Computed values

PBEsol gives the (110) surface of MnFePtNi3 (P4mm) (7.4 Å film) a vacuum work function of 4.83 eV.
r²SCAN predicts that a (110) slab of beta-Sr₂GeN₂ (9.7 Å thick film) has a surface formation energy of 0.83 J m-2.
LDA predicts that neutral Se on the S site (SeS) (site 2 of 5) in trigonal ordered ZnS₀.₆₂₅Se₀.₁₂₅Te₀.₂₅ (No. 156) (48-atom supercell, elemental reference states) (remark: doubtful: it includes the strain energy of another functional's geometry) has a formation energy E_f of 0.35 eV.
r2SCAN+D3(BJ)-ATM predicts that a (010) slab of monoclinic AgH₃NBr (No. 11) (8.9 Å thick film) has a conduction band minimum below the vacuum level of 2.53 eV.
r²SCAN predicts that a (112̄0) slab of hexagonal CaSb (No. 194) (14.2 Å thick film) has a calculated bandgap energy of 0.00 eV.
HSE06 gives a (110) slab of tetragonal CuAgHf₂ (No. 99) (7.0 Å thick film) a calculated bandgap energy of 0.00 eV.
LDA gives Mn2Ni5Ge (Pbam) a near-Fermi-level density of states (DOS, window half-width ≈ 0.4 eV) of 0.681 states/eV per atom, a spin polarization near the Fermi level of -17.48 % and a maximum local spin moment of 3.264 μ_B.
HSE06 predicts that Ga incorporated on the vanadium sublattice (Ga_{V}) in t-VLaO₄ (substitution level 1/6) has a ΔE_sub of 9.18 eV.